| Compound | Space group | Case | Functional | Result |
|---|---|---|---|---|
| Mg5SeS4 | I4/mmm | - | HSE06 with spin-orbit coupling, on the junction's k-mesh | calculated band gap of the junction's crystal, with spin-orbit coupling 3.44 eV |
| ZrTi3N4 | Cmmm | - | isotropic Eliashberg theory in PBEsol | superconducting temperature by isotropic Eliashberg theory 10.0 K |
| Na2 O4 Si1 Zn1 | Pc, no. 7 | - | Boltzmann equation in r2SCAN | share of the lattice thermal conductivity that is tunnelling between modes at 300 K by the Boltzmann equation in r2SCAN 6.73 %; ratio of the best direction's lattice thermal conductivity to the worst's at 300 K by the Boltzmann equation in r2SCAN 1.61; lattice thermal conductivity in its worst direction at 300 K by the Boltzmann equation in r2SCAN 4.19 W/(m K); mean width of the phonons, as a share of their frequency, at 300 K by the Boltzmann equation in r2SCAN 2.54 %; mean lattice thermal conductivity at 300 K by the Boltzmann equation in r2SCAN 5.33 W/(m K) |
| beta-WB | Cmcm | - | the bands' velocities (r2SCAN, with PBEsol's spin-orbit correction) | plasma energy in r2SCAN, with any correction for spin-orbit coupling 7.21 eV |
| Ga2 O5 Si1 | Pnnm, no. 58 | - | r2SCAN, Reuss's bound at 300 K | Reuss bulk modulus at 300 K by r2SCAN 132.2 GPa |
| μ-phase Ta7Ni6(10-11) surface | - | spin-restricted | r²SCAN | surface energy 2.8 J/m2 |
| Ga2AlTe3 | C2/m | - | r2SCAN+D4 | lattice thermal conductivity in r2SCAN with dispersion forces at 300 K in the best direction 11.4 W/(m K) |
| rock-salt HfC | Fm-3m, no. 225 | - | the bands' velocities (r2SCAN, with PBEsol's spin-orbit correction) | plasma energy in r2SCAN, with any correction for spin-orbit coupling 3.38 eV |